DFT results

Task: estimate the HSE result for Mg substituting for Cu (next to 4 Al and 4 Cu) in beta1-Cu3Al [Fm-3m] (1 in 24).
Answer: density of states N(E) averaged over approximately E$_F$ ± 0.4 eV 0.232 states/eV per atom

Q: What does GGA-PBEsol give for neutral $\mathrm{Va_{Te}}$ (site 3 of 3) in Sc$_5$AsTe$_5$ [No. 12] (vs. pure elements, 33 atoms/cell)?
A: The E$_{form}$ is 3.40 eV.

Q: What does HSE give for $\mathrm{I_{Se}}$ (next to 1 Ag, 2 Ga and 1 Mg) in MgAgGaSe$_3$ [No. 8] (with 16.7% iodine)?
A: The calculated largest energy gap near the Fermi level is 1.071 eV and the calculated E$_{LUMO}$ − E$_{HOMO}$ is 0.000 eV.

Q: What does DD-RSH-CAM give for BaTiAs2O8 [P-3]?
A: The calculated largest energy gap near the Fermi level is 6.675 eV and the calculated E$_{LUMO}$ − E$_{HOMO}$ is 6.675 eV.

Q: What does r²SCAN give for neutral $\mathrm{Va_{Zr}}$ (3-fold site) in Zr$_5$S$_2$ [No. 2] (28-atom supercell, S-rich conditions)?
A: The E$_{form}$ is 0.90 eV.

Q: What does r²SCAN give for $\mathrm{Ga_{Cd}}$ in K$_2$CdAsH [No. 11] (1/8 substitution)?
A: The substitution energy E$_{sub}$ is 0.78 eV.

Q: What does HSE give for neutral $\mathrm{K_{i}}$ in KNaTeBr$_6$ [No. 149] (vs. pure elements, 27 atoms/cell) (remark: doubtful: it includes the strain energy of another functional's geometry)?
A: The E$_{form}$ is -1.56 eV.

Q: What does PET-OMat-S (machine-learned potential) give for ZnInNO (010) [No. 26] (5.8 Å slab) (remark: doubtful: the cells may differ in a second way, such as a distortion that only some of them made, so their differences needn't come from the stated change)?
A: The specific surface energy is 0.45 J/m^2.

Q: What does GGA-PBEsol give for neutral $\mathrm{Va_{N}}$ (next to 1 Ti and 5 Zr) in Zr$_2$TiNbN$_4$ [No. 99] (vs. pure elements, 32 atoms/cell)?
A: The E$_{form}$ is 3.35 eV.

Task: estimate the HSE result for Cu$_2$O (100) [No. 63] (7.4 Å slab).
Answer: calculated min. direct gap 2.373 eV
Experiment gives bulk Cu2O (cuprite, Pn-3m) a band gap of 2.1 eV.

Q: What does HSE06+D3(BJ) give for a two-dimensional structure of Hf$_2$TaS$_5$Te [No. 8] (1L nanosheet) (remark: doubtful: it includes the strain energy of another functional's geometry)?
A: The E$_{form}$ is -1.32 eV/atom.

Q: What does HISS give for $\mathrm{S_{P}}$ in YRu$_4$P$_{12}$ [No. 204] (1/24 substitution)?
A: The density of states N(E) averaged over approximately E$_F$ ± 0.4 eV is 0.107 states/eV per atom.